Computed values

According to PBE+rVV10L, an orthorhombic CoO4Sb(1 1 0) slab (Imma) (d_slab = 6.3 Å) has a calculated band gap of 0.57 eV.